At the HSE06 ΔSCF on r²SCAN geometries level, an O atom (neighbours Ga at 1.85 Å (which has 5 O), Zn at 2.02 Å (4 O), In at 2.09 Å (4 O); 3.32 Å from the defect) at an O vacancy holding two H (charge 0; as two H on metals; the missing O was bonded to 2 In and 1 Ga; nearest metals In at 2.0 Å, Ga at 2.0 Å, In at 2.9 Å, Ga at 3.6 Å and Ga at 3.9 Å) in amorphous InGaZnO4 (remark: not checked against measurements; a learned potential made the glass; includes a lasting rearrangement of the glass) shows an O 1s binding energy relative to the average for oxygen in the defect-free film of -0.44 eV.